DFT results

LDA predicts that half-Heusler TiCoAs (F-43m) has a lowest optical phonon at the zone centre (negative if imaginary) of 266.1 cm⁻¹.
MS-B86bl predicts that Hg2BC2 (#139) has a volume of 14 Å³/atom.
HSE06 predicts that Zr3FeZn2 (P4/mmm) has a calculated band gap of 0.0 eV.
WC gives VPd5 (#65) a density of states within about 0.2 eV of the Fermi level of 0.990 states/eV per atom, a spin polarisation near the Fermi level of 39.79 % and a largest spin moment on one atom of 0.947 μB.
LDA+SOC gives LiScRhAs (#216) a hole mass (harmonic mean over directions) of 0.315 m_e.
PET-MAD-S 1.6+D3(BJ) (machine-learned potential) gives AgCd2AlTe4 (#121) (at p = 4.5 GPa) a volume of 30 Å³/atom.
r2SCAN gives Hf3TiRh2 (#99) ((001) in-plane biaxial strain of -1.5%) a strain normal to the (001) plane of 1.911 %.
PBEsol gives Cd3Zn3S2Te4 (Cm) (+1.5% biaxial strain in the (001) plane, other dimensions held) an energy relative to the unstrained cell of 4.277 meV/atom and a mean in-plane stress, positive in tension of 1.595 GPa.
PBEsol gives HfRu2Si2 (#139) a volume of 15 Å³/atom.
r²SCAN+D3(BJ) gives ScSeF (#12) ((001) in-plane biaxial strain of +2.25%) a calculated smallest direct gap of 2.124 eV.
r2SCAN predicts that InGaS2 (Ima2) has a mean electronic relative permittivity of 8.339 and a long-wavelength refractive index (mean over directions) of 2.888.
PET-MAD-S 1.6 (machine-learned potential) predicts that SrAl2C2 (#164) has a volume of 14 Å³/atom.
LDA predicts that Ta3P5 (Cmcm) (-1.5% biaxial strain in the (010) plane) has a density of states within about 0.4 eV of the Fermi level of 0.551 states/eV per atom.
HSE06 gives SrH4O2Cl2 (#12) (remark: doubtful: it relaxed to a cell whose proportions differ from the given one's by over 8%) an energy of formation of -1.6 eV/atom. In experiments on SrH4O2Cl2 (C2/c), the formation enthalpy is -1437 kJ/mol (298.15 K).
HISS predicts that Au2AgZn (P4/mmm) (at 9 GPa) has a calculated band gap of 0.0 eV.
PBEsol gives CuV2Te4 (#12) a lowest optical phonon at the zone centre (negative if imaginary) of 64.18 cm⁻¹.